DFT results

Calculations on SrZn<sub>2</sub>SnGe (I4mm) with LAK yield a cell volume per atom of 24 Å³ per atom.
Calculations on SeTe<sub>2</sub> (P1) (-1% biaxial strain in the (001) plane) with HSE06+D3 yield a cell volume per atom of 32 Å³ per atom.
With r2SCAN meta-GGA, we obtain for Na<sub>5</sub>LiTePo<sub>2</sub> (Imm2) a ΔH<sub>f</sub> of -1.0 eV per atom.
With optB86b-vdW, we obtain for Hf3Ge3N8 (R-3m) a theoretical direct gap E<sub>g</sub>,dir of 1.690 eV.
With r2SCAN meta-GGA, we obtain for CoSi2 (I4/mcm) (at 6 GPa) (remark: without LO-TO splitting) a highest phonon wavenumber at q = 0 (without LO–TO splitting) of 464 cm-1.
Calculations on half-Heusler CuMgBi (F-43m) (at 3 GPa) with HSE06 hybrid DFT (remark: without LO-TO splitting) yield a highest phonon wavenumber at q = 0 (without LO–TO splitting) of 202 cm-1.
With PET-OMAD-S (machine-learned potential), we obtain for ordered SrSe<sub>0.5</sub>Te<sub>0.5</sub> (P4/mmm) a ΔH<sub>f</sub> of -1.9 eV per atom.
Calculations on Ba5SrSSe3Te2 (Cm) with DFT (PBEsol) yield a ⟨ε<sub>∞</sub>⟩ of 5.732 and an orientationally averaged refractive index in the long-wavelength limit of 2.394.
With r2SCAN meta-GGA, we obtain for BeHgS<sub>2</sub> (P-4m2) (-0.75% uniaxial strain along [001]) a cell volume per atom of 20 Å³ per atom.
Calculations on K2NiF4-type Rb<sub>2</sub>MgF<sub>4</sub> (+2% uniaxial strain along [100]) with HSE06 hybrid DFT yield a theoretical electronic band gap of 8.4 eV.
Calculations on ordered LiNbSe<sub>1.5</sub>S<sub>0.5</sub> (P3m1) with MS-PBEl yield a directionally averaged hole effective mass (harmonic mean) of 0.667 m0.
Calculations on AgAl<sub>2</sub>S<sub>3</sub>I (Cm) with DFT (PBEsol) yield a cell volume per atom of 24 Å³ per atom.
Calculations on Hf2TiTe6 (P-3m1) (+1% biaxial strain in the (0001) plane) with HSE06+D3(BJ) yield a density of states within about 0.2 eV of the Fermi energy of 0.230 states/eV per atom, a strain-induced change in total energy of 1.738 meV atom⁻¹ and a ⟨σ<sub>∥</sub>⟩ (tension positive) of 0.994 GPa.
With PET-OMat-S (machine-learned potential), we obtain for AgF (P6<sub>3</sub>/mmc) (-2.4% biaxial strain in the (0001) plane) a lowest q = 0 optical phonon frequency ν<sub>opt</sub> (minus sign if imaginary) of 47.19 cm-1.
With DFT (PBEsol), we obtain for Ta<sub>2</sub>V<sub>4</sub>C<sub>3</sub> (P3m1) a cell volume per atom of 12 Å³ per atom.
Calculations on MgB<sub>2</sub>GeO<sub>6</sub> (R-3) (+1.5% biaxial strain in the (11-20) plane) with DFT-LDA yield a strain-induced change in total energy of 4.093 meV atom⁻¹ and a ⟨σ<sub>∥</sub>⟩ (tension positive) of 4.976 GPa.